Calculated properties

amorphous phase of In-Ga-Zn-O with 2:1:1 cation stoichiometry, O atom (bonded to 3 In and 1 Zn at 2.05 to 2.23 Å), quenched structure 8, no defects by HSE06 on r2SCAN geometries (remark: such values missed their lab check; a learned potential made the glass) => C_Q (e²qQ/h) of ¹⁷O -2.22 MHz
free-standing ZrO2 slab (parent phase: polar orthorhombic Pca21, orientation: (101), cation layers: 8), polar c axis, OH⁻ groups added to the positive face and H⁺ ions to the negative face, 1 of each per 37 Å² surface cell by PBEsol on r2SCAN+rVV10 geometries (remark: not checked against measurements; the bare film is only metastable) => formation energy per pair of surface charges from the clean film and H2O (negative when energetically favoured) -2.963 eV
an O vacancy near the interface of amorphous Al2O3 on monolayer WSe2, 5.5 Å into the amorphous Al2O3 from interface 2, at a site bonded to 3 Al by HSE06+D3(BJ) (remark: one site in one model) => net spin polarization N↑ − N↓ in charge state +2 0.00 μ_B, smallest Al-Al interatomic distance across the vacant site (charge state +2) 3.73 Å
protonolysis reaction InCl2F(g) + HF(g) → InClF2(g) + HCl(g) by collision-limit rate theory on PBE0-D3(BJ)//ωB97X-D3(BJ) (remark: the same calculation in ωB97M-V missed its lab check on rates; no saddle was found, and the real rate may be far lower) => common logarithm of an upper bound on the second-order rate coefficient in cm³ molecule⁻¹ s⁻¹ at 100 °C in the infinite-pressure limit -17.7, common logarithm of an upper bound on the second-order rate coefficient in cm³ molecule⁻¹ s⁻¹ at 200 °C in the infinite-pressure limit -15.9, common logarithm of an upper bound on the second-order rate coefficient in cm³ molecule⁻¹ s⁻¹ at 300 °C in the infinite-pressure limit -14.6, common logarithm of an upper bound on the second-order rate coefficient in cm³ molecule⁻¹ s⁻¹ at 400 °C in the infinite-pressure limit -13.8
amorphous phase of In-Ga-Zn-O with 2:1:2 cation stoichiometry, O atom (bonded to 2 In and 1 Zn; 3.10 Å from the defect) at an O vacancy (charge +2; the missing O was bonded to 1 In, 1 Ga and 1 Zn; nearest metals Zn at 2.7 Å, Zn at 2.7 Å, Ga at 2.8 Å, In at 3.1 Å and Ga at 3.6 Å) by LAK on r2SCAN geometries (remark: such values missed their lab check; a learned potential made the glass; includes a lasting rearrangement of the glass) => C_Q (e²qQ/h) of ¹⁷O 4.20 MHz
Zn2SnO4 (P4122) doped with 1.5×10^21 cm^-3 Al on Zn sites (6.25% substitution), neutral impurity under periodic boundary conditions, site surrounded by 6 O, site-symmetry group 2, cell held at the undoped r2SCAN lattice, without spin-orbit coupling by HSE06 on r2SCAN geometries (remark: not checked against measurements) => Fermi velocity relative to that of the undoped band, corrected for supercell zone folding 1.01, retained spectral weight (unfolded band, Fermi surface) 99 %, Al-derived fraction of the band at the Fermi level E_F 0.6 %, percentage contribution of the replaced atom to the undoped band at the Fermi level 1.1 %
gas-phase reaction MoCp2 + SiH3NHSiH3 → MoH(N(SiH3)2)Cp2, second reactant: a molecular model of an imide bridge; surface modeled: silicon nitride by ωB97M-V//ωB97X-D3(BJ) => Eckart κ(T) at T = 100 °C for the highest TS of the reaction on the singlet surface 2.5, Eckart κ(T) at T = 200 °C for the highest TS of the reaction on the singlet surface 1.7, Eckart κ(T) at T = 300 °C for the highest TS of the reaction on the singlet surface 1.4, Eckart κ(T) at T = 400 °C for the highest TS of the reaction on the singlet surface 1.3
H at an interstitial site in amorphous In-Y oxide (In:Y = 5:1 at. ratio), averaged over sites by HSE06 + transition-state theory with r2SCAN prefactors (remark: a learned potential made the glass; not checked against measurements) => base-10 logarithm of the transition-state-theory rate (per second) of the lowest-barrier proton migration step to another O, q = +1, 100 °C 4.8, base-10 logarithm of the transition-state-theory rate (per second) of the lowest-barrier proton migration step to another O, q = +1, 250 °C 7.2
gas-phase formation of TaH(CH3O)4 and CH3OSiH2SiH3 from Ta(CH3O)5 and Si2H6 via ligand exchange by transition-state theory with Eckart tunneling on ωB97M-V//ωB97X-D3(BJ) (remark: not checked against measurements) => log₁₀ reaction probability per collision (100 °C, high-pressure limit) -10.3, log₁₀ reaction probability per collision (200 °C, high-pressure limit) -9.5, log₁₀ reaction probability per collision (300 °C, high-pressure limit) -8.9, log₁₀ reaction probability per collision (400 °C, high-pressure limit) -8.5
GaN, pair made of a B-for-Ga substitution and an In-for-Ga substitution, charge 0, C1 symmetry, local vibrational mode: the 7th highest of 7 found about its light atoms, in a phonon gap by DFT (r2SCAN) (remark: its lab check passed, but had no case like this; the defect has a further local mode, which wasn't calculated) => harmonic frequency ω 455 1/cm, harmonic wavenumber ν̃ after ¹¹B → ¹⁰B isotope substitution of the defect boron atom 459 1/cm
elementary step *CH2C → *CHC + *H on the Ni/Si-terminated (010) facet of NiSi in the cell setting with b < a < c by RPBE//rev-vdW-DF2 => activation energy (E_a) relative to the adsorbed reactant state 1.50 eV
sphalerite-structure AlN:(Mg,Hf) with 12.5 at.% Mg and 12.5 at.% Hf relative to all cations, σ = 0, single SQS configuration, Al36Mg6Hf6N48 by r2SCAN+rVV10 (remark: not checked against measurements) => energy relative to the wurtzite phase 114.2 meV per formula unit
amorphous In-Zn oxide (In:Zn = 2:1), O atom (bonded to 1 In and 3 Zn; 3.02 Å from the defect) at an O vacancy holding two H (charge 0; as two H on metals; the missing O was bonded to 1 In and 2 Zn; nearest metals Zn at 2.0 Å, In at 2.1 Å, Zn at 2.3 Å, In at 3.4 Å and In at 3.4 Å) by DFT (r2SCAN) (remark: such values missed their lab check; a learned potential made the glass) => C_Q (e²qQ/h) of ¹⁷O 2.66 MHz, quadrupolar asymmetry 0.53
amorphous HfO2 with 6.7 F per nm², surface Hf atom (bonded to 3 O and 3 F, and to P of the adsorbate; 2.7 Å below the adsorbate-free surface's top heavy atom) beside intact adsorbed PH3, coverage 0.84 per nm² by PBEsol ΔSCF on r2SCAN+rVV10 geometries (remark: its lab check passed, but had no case like this; one small patch, and a learned potential made the glass; the surface is metastable, as it has a lower form; its calibration, in a metal, may not carry over; a bond of the surface opens; less sure for a transition metal in a compound) => Hf 4f7/2 BE (vs. E_vac of the adsorbate-free surface, one-point calibration to experiment) 22.11 eV
rutile GeO2, Cd-for-Ge substitution by hybrid DFT (HSE06) => spectral width of the emission at T = 300 K (e⁻ capture, initial q = -1) 0.59 eV
diffusion of the Mo vacancy along the coincidence interface of tetragonal MoSi2(110) with Ti-terminated TiN(111), near-coincidence 4:9 cell, rotated through 0.1°, TiN layer under 0.9% and 0.6% in-plane strain by DFT (r2SCAN) (remark: this method missed its lab check; an idealized interface) => migration energy along [-111] 4.21 eV, in-plane migration barrier perpendicular to [-111] 4.21 eV, minimum migration barrier over directions, relative to the bulk value -1.70 eV, migration barrier in the easiest direction minus the bulk's, plus the segregation energy -3.69 eV
gaseous SnI2, name: tin diiodide by binary-encounter-Bethe (BEB) theory on G0W0 levels//ωB97X-D3(BJ) (remark: not checked against measurements) => total cross section for ionization by electron impact at 10 eV 0.467 Å², total cross section for ionization by electron impact at 12 eV 2.64 Å², total cross section for ionization by electron impact at 15 eV 6.00 Å², total cross section for ionization by electron impact at 20 eV 10.2 Å², total cross section for ionization by electron impact at 30 eV 14.5 Å², total cross section for ionization by electron impact at 50 eV 16.3 Å²
O vacancy defect near the interface of an amorphous SiO2 film with a β-Ga2O3(-201) substrate, 1.0 Å into the β-Ga2O3 from interface 1, at a site bonded to 3 Ga + 1 Si by hybrid DFT (HSE06) (remark: one site in one model; a metastable level; this method missed its lab check) => thermodynamic transition level ε(+1/0) relative to the β-Ga2O3 VBM 3.41 eV, transition level below conduction band of β-Ga2O3 (+1/0) 0.78 eV, defect level (+1/0) above E_V of a-SiO2 4.27 eV, (+1/0) charge transition level below the CBM of amorphous SiO2 3.20 eV
the aqueous cleavage of the Si-O bond of SiF3-OAl(OH)3⁻ (a cluster model of a silicate of Al) by water, 3 further explicit waters, in pure water, associative path by ωB97M-V/SMD//B3LYP-D4 (remark: this method missed its lab check; includes the metal's uptake of water; the metal may hold too few waters; forms with a further bridge, which can be much lower, were left out) => electronic energy of the adduct (third intermediate) referenced to the infinitely separated reactants -55.0 kJ/mol, electronic energy of the fourth transition state relative to the separated reactants (Si-O forms) -30.3 kJ/mol, electronic energy of the fourth intermediate (an adduct) with respect to the isolated reactants -46.8 kJ/mol, electronic energy of transition state 5 (H transfer) vs. separated reactants -34.3 kJ/mol, ΔE_elec of the adduct Int5 relative to infinitely separated reactants -35.5 kJ/mol, TS6 electronic energy relative to separated reactants (Si-O bond breaking) -21.6 kJ/mol
4H-SiC (space group P63mc), Si on C's site next to interstitial C, 4H polytype, charge +1, spin 1/2, on the quasi-cubic site of C, about Cs symmetry, nucleus: Si with 4 C at 1.85 to 1.88 Å, 2.76 Å from the atom with the most spin, mean of 2 alike by PBEsol on HSE06 geometries (remark: this charge is never the stable one) => spin-up minus spin-down electron count in the atom's Voronoi cell 0.039 electrons
a-InGaZnO4 (6.9 OH/nm²), band of the bend of OH bonded to two Zn (the lower in wavenumber of 2 such; one mode per cell) at the reacting site after the step O-HfCl3* + H2O → O-HfCl2(OH)* + HCl (earlier: HfCl4 binds at O-H and loses Cl as HCl), A_cell = 1.2 nm² by r2SCAN+rVV10 (remark: such values missed their lab check in r2SCAN+rVV10; one small patch, and a learned potential made the glass; other bonds also changed, which the equation doesn't show; the product may have lower forms; less sure, as it couples to atoms that were held) => harmonic frequency ω 757 1/cm, ω_harm (D in place of H) 557 1/cm
Cl-terminated α-cristobalite SiO2(101) (4.9 Cl/nm²), C atom (in CH3; bonded to 3 H, and to Si of the surface) of reacted AlMe3 (split into C2H6AlCl (with Cl from the slab, with no bond to the surface) and CH3 (on Si)), adsorption density 0.61 nm⁻² by r2SCAN ΔSCF on r2SCAN+rVV10 geometries (remark: not checked against measurements; other products may be lower) => ΔBE(C 1s) vs. C bonded to 3 H and Al in AlMe3(g) 0.22 eV, C 1s BE shift (initial-state only, vs. C bound to 3 H and Al in Me3Al gas) 1.01 eV, C 1s CLS final-state contribution (ref. C bonded to 3 H and Al, gaseous TMA) -0.79 eV
aqueous Si-N scission of Si(NH2)2(OH)-N(SiH3)2 (SiN cluster model) by 2 HF, explicit solvation by 3 extra waters, 1 molar etchant in preassociated form, associative channel by ωB97M-V/C-PCM//B3LYP-D4 (remark: this method missed its lab check; the change with temperature is unreliable; probably overstates the barrier, as another protonated group would leave first; ωB97M-V's Si-N barriers are far below those from measured etch rates) => lg(k/s⁻¹) per bond from Eyring theory at 80 °C and c(preassociated etchant) = 1 mol/L 1.8
AlH2(hfac) adsorbed on Al/Cu-terminated η2-CuAl(001) (axes b < c < a), hfac: hexafluoroacetylacetonate by optB88-vdW//rev-vdW-DF2 (remark: the same calculation in rev-vdW-DF2 missed its lab check) => adsorption energy ΔE_ads (exothermic negative) -3.60 eV, formation energy relative to Al(s), H2O(g), CH4(g), HF(g) and H2(g) 4.71 eV